r2SCAN run on amorphous InGaZnO4 (cooled at 270 K/ps), Zn atom (bonded to 4 O; 3.62 Å from the defect) at an O vacancy (charge +2; the missing O was bonded to 2 In and 1 Zn; nearest metals Zn at 2.0 Å, In at 2.0 Å, In at 2.6 Å, Ga at 3.1 Å and Ga at 3.2 Å) (remark: not checked against measurements; a learned potential made the glass; without the cell's charged background, about 0.2 eV higher per unit of positive charge; with the core hole its sign may differ) finished: initial-state Zn 1s binding-energy shift (relative to its element's mean in the defect-free film) = 0.14 eV, initial-state Zn 1s binding-energy shift (relative to the same atom without the defect) = 0.33 eV